First-principles data

We ran transition-state theory on optB88-vdW//r2SCAN+rVV10 (no better than guessing on published processes) on the initial uptake of bis(cyclopentadienyl)cobalt after the inhibitor bis(dimethylamino)dimethylsilane (100 Pa; a full layer wherever it stays) on bare copper(111) versus amorphous SiO2, OH coverage 4.1 nm⁻² (p_precursor = 10 Pa) (remark: r2SCAN+rVV10 missed its lab check on sticking probabilities; first steps on ideal surfaces, not a film's selectivity; one patch of a glass that a learned potential made; the slab has a lower form; this approach missed its lab check on selectivity; uptake on Cu(111) may be too high; uptake on SiO2 may be too high) and found that its base-10 logarithm of the uptake rate on Cu(111) relative to SiO2 at 150 °C is 19.3, its base-10 logarithm of the uptake rate on Cu(111) relative to SiO2 at 250 °C is 15.6 and its base-10 logarithm of the uptake rate on Cu(111) relative to SiO2 at 350 °C is 13.0.